Calculated properties

Calculations on Zr in an interstitial position (Zr_i) in diamond cubic Si (charge +1, spin 3/2, about Td symmetry, nucleus: Si with 4 Si at 2.34 to 2.47 Å and 1 Zr at 2.81 Å, 2.81 Å from the atom with the most spin, mean of 6 alike) with DD-PBE0 on HSE06 geometries yield a Voronoi spin population of the atom of 0.142 electrons. Calculations on Mg on Hf's site in HfZrO4 (space group Pc) (polar orthorhombic phase, Hf and Zr in alternate (001) planes, charge -1, spin 1/2, about C1 symmetry, nucleus: Mg with 6 O at 2.10 to 2.21 Å, part of the defect, 2.11 Å from the atom with the most spin) with DD-PBE0 on HSE06 geometries (remark: the isotropic part lacks core polarization) yield an isotropic hyperfine constant a(²⁵Mg) of 2.63 MHz and an axial component b of the ²⁵Mg hyperfine tensor (A_∥ = A_iso + 2b) of -0.25 MHz. Calculations on the reaction HI* + Br* → HBr* + I* on Mo(110) precovered with 6.2 Br per nm² (1.12 nm² cell) with harmonic transition-state theory on optB88-vdW//rev-vdW-DF2 (remark: the same calculation in rev-vdW-DF2 missed its lab check on clean surfaces' barriers; the layer rearranges into a higher form than its reference, and a lower one may exist; the path may rise further; only an estimate, as no saddle converged) yield a log10(k_f/s⁻¹) at 200 °C, per site at unit coverages of 2.1, a log10(k_f/s⁻¹) at 300 °C, per site at unit coverages of 3.8, a log10(k_f/s⁻¹) at 400 °C, per site at unit coverages of 5.1 and a log10 of the backward rate constant in site⁻¹ s⁻¹ at 300 °C and unit coverages of 3.8. With scalar-relativistic CCSD(T), we obtain for an isolated neutral Ag–Ir atom pair (lowest electronic state found, relative to the separate atoms) (remark: not checked against measurements) an interaction energy ΔE_int at 0.9 Å of 436.4 eV and an interaction energy ΔE_int at 1 Å of 268.3 eV.